amorphous 4:1:1 indium-gallium-zinc oxide, O atom (bonded to 4 In; 2.78 Å from the defect) at an O vacancy holding two H (charge +2; as one H on metal and a hydroxyl; the missing O was bonded to 4 In; nearest metals In at 2.1 Å, In at 2.3 Å, In at 2.5 Å, In at 2.6 Å and Ga at 3.3 Å) by r2SCAN meta-GGA (remark: such values missed their lab check; a learned potential made the glass) → ¹⁷O NMR quadrupolar coupling parameter C_Q 2.02 MHz, EFG asymmetry parameter η 0.47
cubic cadmium telluride, interstitial hydrogen atom neighboring an interstitial hydrogen atom, charge 0, D2d symmetry, local vibrational mode: the highest of 5, mainly a stretch of H-H by HSE06 at r²SCAN's lattice → harmonic mode frequency ω (64-site supercell, Brillouin zone sampled at one point) 4258 cm^-1
hydroxylated α-cristobalite SiO2(101) (single silanols, 4.9 OH/nm²), band of the bend of OH bonded to Si (mixed with the Si-O stretch of OH bonded to Si; motion of the slab's own bonds; the higher in wavenumber of 2 such; 4 modes per cell) at the reacting site before the step O-SiMe3* + Al2Me6 → O-Al2Me5* + SiMe4 (earlier: SiMe3(NMe2) binds at O-H and loses NMe2 as HNMe2), cell area 1.6 nm² by DFT (PBEsol) (remark: not checked against measurements; rough, from few k-points) → per-cell infrared absorption intensity summed over x and y in the surface plane 350 km/mol
near-interface Ge dangling-bond defect backed by one Ge and two Si at SiO2 on relaxed Si0.75Ge0.25(001), 0.9 Å into the Si0.75Ge0.25 from interface 1, total charge 0, reaction: Ge• + HF → Ge-F + H by HISS (remark: one path at one site in one model; the released atom ends up bonded, not free; not checked against measurements) → E_a,fwd 1.56 eV
cubic indium arsenide (No. 216), constant hydrostatic P = 8 GPa, tension ∥ [100], other σ_ij relaxed, σ and ε referenced to the state under P alone by r2SCAN meta-GGA (remark: past the first instability in r2SCAN) → lateral strain in the [010] direction at 20% elongation -6.7 %, lateral strain in the [010] direction at 22.5% elongation -7.4 %, lateral strain in the [010] direction at 25% elongation -8.2 %, lateral strain in the [010] direction at 27.5% elongation -9.0 %, lateral strain in the [010] direction at 30% elongation -10.0 %, lateral strain in the [010] direction at 31.2% elongation -10.6 %
amorphous Ga-Zn mixed oxide with a molar Ga-to-Zn ratio of 1:1, O atom (bonded to 1 Ga and 2 Zn; 3.01 Å from the defect) at an O vacancy (charge +2; the missing O was bonded to 2 Ga and 1 Zn; nearest metals Zn at 2.5 Å, Ga at 2.9 Å, Ga at 2.9 Å, Zn at 2.9 Å and Ga at 3.1 Å) by r2SCAN meta-GGA (remark: such values missed their lab check; a learned potential made the glass; includes a lasting rearrangement of the glass) → ¹⁷O NMR quadrupolar coupling parameter C_Q 4.57 MHz, EFG asymmetry parameter η 0.60
wurtzite gallium nitride, aluminum on the gallium site neighboring zinc on the gallium site, charge 0, spin 1/2, about C1 symmetry, nucleus: Ga with 4 N at 1.95 Å, 5.04 Å from the atom with the most spin by HSE06 hybrid DFT (remark: the sign means little, as η is near 1) → C_Q(⁶⁹Ga) 1.41 MHz, EFG asymmetry parameter η 0.91
amorphous 3:1:1 indium-gallium-zinc oxide, O atom (bonded to 3 In; 3.29 Å from the defect) at an O vacancy (charge 0; the missing O was bonded to 4 In; nearest metals In at 1.8 Å, In at 1.9 Å, In at 2.3 Å, In at 2.8 Å and Zn at 3.8 Å) by LAK on r²SCAN geometries (remark: such values missed their lab check; a learned potential made the glass; the structure isn't a minimum in HSE06; includes a lasting rearrangement of the glass) → ¹⁷O NMR quadrupolar coupling parameter C_Q 3.52 MHz
hydroxylated wurtzite ZnO(0001) (5.6 bridging OH/nm²), surface O atom (bonded to H and Zn, and to Sn of the adsorbate; accepting an H bond from O, donating an H bond to O; 0.7 Å above the adsorbate-free surface's top heavy atom) beside the adsorbed product of the step O-Sn(iPr)(NMe2)2* + H2O → O-Sn(iPr)(NMe2)(OH)* + HNMe2 (earlier: Sn(iPr)(NMe2)3 binds at O-H and loses NMe2 as HNMe2), adsorbate coverage of 0.92 per nm² by r²SCAN ΔSCF on r²SCAN+rVV10 geometries (remark: its lab check passed, but had no case like this; the slab has an unscreened polarization field; the slab's own field lowers the top's lines by roughly 0.2 eV against the substrate's; the product may have lower forms) → E_B(O 1s) (adsorbate-free surface E_vac = 0, calibrated to one experimental line) 534.20 eV, E_B(O 1s) − E_B(substrate O 1s) 0.93 eV, O 1s CLS in the initial-state approximation, relative to the substrate peak 0.01 eV
formerly bare NbN(100) after exchanging 5.2 N per nm² for Cl at 3 Cl per N, removal of one surface atom as NbCl(g), 0.78 nm² surface cell by RPBE//r²SCAN+rVV10 (remark: not checked against measurements; a rebuilt layer, which a real surface needn't reach; an upper bound; the slab may be too thin) → removal energy of the most easily removed site found, with surface species providing any ligands 4.03 eV
diamond cubic silicon (No. 227), substitutional nitrogen neighboring an interstitial oxygen atom, net spin moment: 1 μB for charge 0, 0 μB for charge -1 by DD-r²SCAN → (0/-1) charge transition level above the VBM 0.97 eV, (0/-1) charge transition level below the CBM 0.18 eV
the reaction HCOOH* → COOH* + H* on Ru(0001) precovered with 1.9 (Cp) per nm², 1.59 nm² cell by harmonic transition-state theory on rev-vdW-DF2 (remark: this method missed its lab check on clean surfaces' barriers; any barrier to entering the layer is left out) → log₁₀ of the reaction probability per gas-surface collision at 300 °C, without blocking by the layer 0.0
diffusion of the Al self-interstitial along the coincidence interface of NiAl(110) with Ta-terminated WC-type TaN(0001), matched at 13:20 surface cells, rotated by 16.1°, TaN strained by 1.5% and -0.6% by r2SCAN meta-GGA (remark: this method missed its lab check; an idealized interface; a path might leave an antisite behind) → migration barrier along [001] 1.72 eV, migration barrier along [1-10] 1.72 eV
gaseous MnF3, name: manganese trifluoride by G0W0@ωB97X-D3(BJ)//ωB97X-D3(BJ) (remark: not checked against measurements) → binding energy of occupied level 7, counted from the highest, with levels of like energy grouped 15.5 eV, binding energy of occupied level 8, counted from the highest, with levels of like energy grouped 15.9 eV, binding energy of occupied level 9, counted from the highest, with levels of like energy grouped 16.4 eV, binding energy of occupied level 10, counted from the highest, with levels of like energy grouped 16.8 eV, binding energy of occupied level 11, counted from the highest, with levels of like energy grouped 16.9 eV, binding energy of occupied level 12, counted from the highest, with levels of like energy grouped 17.0 eV
amorphous In-Ga-Zn oxide (In:Ga:Zn = 3:2:1), O atom (bonded to 3 In and 1 Zn; 3.35 Å from the defect) at an O vacancy (charge 0; the missing O was bonded to 1 In, 1 Ga and 2 Zn; nearest metals Ga at 1.7 Å, Zn at 2.0 Å, In at 2.4 Å, Zn at 2.5 Å and Ga at 3.2 Å) by r2SCAN meta-GGA (remark: such values missed their lab check; a learned potential made the glass) → ¹⁷O NMR quadrupolar coupling parameter C_Q -2.34 MHz, EFG asymmetry parameter η 0.80
gaseous CoCp(C2Me2)(CO), name: (2-butyne)(carbonyl)(cyclopentadienyl)cobalt by B2GP-PLYP-D3(BJ)//ωB97X-D3(BJ) (remark: not checked against measurements; the double hybrid and the other functionals disagree) → ionisation energy (vertical) 7.70 eV
TiAlN2 (I41/amd), interstitial I, I takes a site of N and pushes that atom out, under 1 bar of I2, if no compound forms by r²SCAN+rVV10 on rescaled r²SCAN geometries (remark: not checked against measurements; the small cell strains the interstitial, raising its energy) → log10 of the iodine solubility (atoms per host atom) at 100 °C -200.7, log10 of the iodine solubility (atoms per host atom) at 400 °C -113.5, log10 of the iodine solubility (atoms per host atom) at 800 °C -73.1
Y,V-codoped polar orthorhombic ZrO2 (Pca2₁) with 9.38% Y and 9.38% V on the cation sites, zero stress, single Zr26Y3V3O64 SQS cell, homogeneous polarization switching with polar and spacer layers interchanged by r²SCAN+rVV10 (remark: the polar phase is strongly distorted) → transition-state cell volume normalized per cation site 34.37 Å3, calculated E_gap (at the transition state) 2.46 eV
fluorinated (-111) surface of monoclinic HfO2 with 18.3 F atoms per nm², surface F atom (bonded to Hf, and to Hf of the adsorbate; 0.5 Å above the adsorbate-free surface's top heavy atom) beside intact adsorbed HfCp(NMe2)3, adsorbate coverage of 0.76 per nm² by PBEsol ΔSCF on r²SCAN+rVV10 geometries (remark: its lab check passed, but had no case like this; the surface is metastable, as it has a lower form; a bond of the surface opens) → E_B(F 1s) (adsorbate-free surface E_vac = 0, calibrated to one experimental line) 692.46 eV
F-43m AlP with [Mg_Al] = 1.5×10²¹ cm⁻³ (6.25% of Al sites), periodic dopants in charge state q = 0, undoped lattice parameters from r2SCAN, w/o SOC by LAK on r²SCAN geometries (remark: not checked against measurements) → band velocity at the Fermi surface normalized to the undoped band's (corrected for the dopant array's band folding) 0.90, spectral weight of the unfolded band at the Fermi surface 70 %, Mg character of the band at the Fermi surface 1.9 %, site-projected band weight at the Fermi surface (replaced atom, before doping) 1.1 %
Cu in place of Al at the NiAl(110)/Ta(110) (bcc) coincidence interface, solute coverage 1 atom per 0.70 nm², 2:3 coincidence cell, 0° rotation, Ta strained 0.1% and 0.1% by r2SCAN meta-GGA (remark: not checked against measurements; an idealized interface, with no sites tried inside the Ta; the conductor would break within itself first) → substitutional-solute segregation energy to the NiAl fracture surface from bulk NiAl (negative for favorable segregation) 0.11 eV
bilayer of GaSe-type GaInSe2 (Se-Ga-In-Se from the bottom) on ZrSe2 midway between AbC AbbA and AbC BccB stacking, atomic planes listed from the bottom, A/B/C for anions, layers strained to share one in-plane unit cell by HSE06-D3(BJ) on r²SCAN+rVV10 geometries (remark: not checked against measurements) → potential step ΔV (upper minus lower vacuum) -264.9 mV
HfZrO4 (Pc), La on Zr's site, net spin 3 μB at charge +2 and 2 μB at charge +1 by HISS (remark: the same atoms are lower as another defect; the spin is unsure) → mass-weighted structural difference ΔQ = (Σ m_i ΔR_i²)^½ between charge states +2 and +1 3.59 amu^½ Å, largest single-atom relaxation between charge states +2 and +1 0.18 angstrom
reaction Ti(N(CH3)2)4(g) + 4 SiH2I2(g) → TiSi2(s) + 2 SiI4(g) + 2 HN(CH3)2(g) + 2 CH3NCH2(g) + 4 H2(g) by optB88-vdW//rev-vdW-DF2 (remark: this method missed its lab check, putting depositions too far uphill) → electronic energy of reaction 2.69 eV, free energy of reaction, ΔG_r, at 200 °C and a partial pressure of 1 bar for each gas -0.28 eV, free energy of reaction, ΔG_r, at 300 °C and a partial pressure of 1 bar for each gas -0.85 eV, free energy of reaction, ΔG_r, at 400 °C and a partial pressure of 1 bar for each gas -1.41 eV